First-principles data

* CsScW₂O₈ (P3̄m1): r²SCAN+rVV10 calculated E_gap 4.63 eV
* Ba₂Nb₂O₇ (P1̄), gap: G0W0, wavelength: 800, thickness: 500: r²SCAN with independent particles and G0W0's gap, at 800 nm n at 800 nm (for ħω < direct Eg) 1.83, birefringence at 800 nm (if below the direct band gap) 0.039
* Tl₂S₅ (P2₁2₁2₁): DD-RSH-CAM with spin-orbit coupling calculated E_gap 2.58 eV; vs experiment: Tl2S5 (phase not stated): band gap 1.5 eV
* AgAlTeS (Cc): r²SCAN+rVV10 calculated E_gap 1.94 eV
* sulvanite-type Cu₃NbSe₄, temperature: 300: HSE06 phonon thermal conductivity in the direction of highest conductivity at 300 K from HSE06 Boltzmann transport calculations 4.51 W/m·K, directionally averaged lattice thermal conductivity κL of the isotopically pure crystal at 300 K from the HSE06 phonon BTE 4.58 W/m·K, four-phonon scattering fraction for heat-carrying phonons at 300 K (BTE, HSE06) 13.2 %, HSE06 BTE mean free path Λ50 at 50% thermal conductivity accumulation at 300 K 72.0 nm, lattice thermal conductivity κa at 300 K (Boltzmann transport, HSE06 hybrid functional) 4.51 W/m·K, lattice thermal conductivity along the b axis at 300 K from the Boltzmann transport equation with HSE06 4.51 W/m·K
* HgGaSbTe (R3m): Boltzmann equation in r²SCAN+rVV10 fractional contribution of intermode tunnelling to κph at T = 300 K from the phonon Boltzmann equation in r2SCAN 3.45 %, average phonon linewidth-to-frequency ratio at 300 K from the Boltzmann transport equation with r2SCAN 4.53 %
* Cu7S4 (Pnma): r2SCAN enthalpy of formation -0.24 eV atom⁻¹
* K₃SrNb₄O₁₂ (Im3̄m): r2SCAN ρ 4.97 g cm⁻³, energy relative to competing phases -11 meV per atom, E_coh 6.10 eV atom⁻¹, total density of states (TDOS) at EF 0.15 per eV per atom
* ZnBeTe₂ (P4̄m2): Boltzmann equation in r²SCAN+rVV10 fractional contribution of intermode tunnelling to κph at T = 300 K from the phonon Boltzmann equation in r2SCAN 0.19 %, max-to-min anisotropy ratio of the phonon thermal conductivity at 300 K from r²SCAN BTE calculations 1.20, lattice thermal conductivity along the least conductive direction at 300 K (BTE, r2SCAN) 18.85 W/m·K, average phonon linewidth-to-frequency ratio at 300 K from the Boltzmann transport equation with r2SCAN 0.51 %, average lattice thermal conductivity at 300 K from the Boltzmann transport equation with r2SCAN 21.36 W/m·K, average lattice thermal conductivity at 300 K for a grain size of 20 nm (r2SCAN+rVV10) 4.08 W/m·K
* LiMn₂Ni₉ (P4/mmm): r2SCAN G 85 GPa, E 219 GPa
* Fe₃Zn₁₀ (Fmm2): r2SCAN volume per atom 13.6 A^3/atom
* Li₇W₅O₁₆ (P1): r²SCAN+U with independent particles and r²SCAN+U's gap, where absorption reaches 1 per μm photon energy at which the absorption coefficient reaches 1 μm⁻¹ 1.72 eV
* Sc11Os4 (Fm-3m), (110) surface: r2SCAN surface energy σ 1.65 J m-2
* PrPd₂Ga (Pnma): r2SCAN enthalpy of formation -0.88 eV atom⁻¹
* CaGa₅O₈ (F4̄3m): r2SCAN net magnetization 0.00 μ_B/atom
* Pr₃CdN (Pm3̄m): r2SCAN bulk modulus 72 GPa
* Sc₄GeTe₃ (Cmmm): r²SCAN+rVV10, with independent particles imaginary refractive index k of the film at 193 nm 1.70, real part of the film's complex refractive index at 193 nm 1.89
* L12 FeNi₃ (Pm3̄m), j: 0.6, double counting: fixed, bands: r2scan, kelvin: 600: r²SCAN+DMFT at 600 K with J = 0.6 eV and a fixed double counting relative change in resistivity for a tenfold reduction in the assumed scattering rate 12 %, paramagnetic PF (DMFT, 600 K) 0.0 μW/(cm K²), paramagnetic-state electron thermal conductivity at 600 K from dynamical mean-field theory 22.8 W/m·K
* AlVO3 (R-3), start: HSE06: spin-polarised G0W0@HSE06 energy of the lowest unoccupied d state relative to the CBM (G0W0 on HSE06) 0.00 eV
* Nb2Te (C2/m): r²SCAN, from the optical spectrum plasma frequency of the Drude term 2.25 eV
* orthorhombic CaSnO₃: r2SCAN max. principal κL (300 K, BTE, r2SCAN) 7.10 W/m·K
* HfZrSb (P4/nmm): r2SCAN ρ 9.76 g cm⁻³, energy relative to competing phases 78 meV per atom, E_coh 5.44 eV atom⁻¹, total density of states (TDOS) at EF 0.53 per eV per atom
* Ba2Ag3InSn4 (C2): r2SCAN ρ 7.05 g cm⁻³, energy relative to competing phases 2 meV per atom, E_coh 3.24 eV atom⁻¹, total density of states (TDOS) at EF 0.31 per eV per atom
* HgFe₂O₄ (Fd3̄m): Boltzmann equation in r²SCAN+U (remark: without scattering by spins) ratio of maximum to minimum directional lattice thermal conductivity at 300 K from the Boltzmann transport equation with r2SCAN+U 1.00, minimum over directions of the lattice thermal conductivity κl at 300 K from Boltzmann transport using r2SCAN with a Hubbard U correction 3.87 W/m·K, average lattice thermal conductivity at 300 K from the Boltzmann transport equation with r2SCAN+U 3.87 W/m·K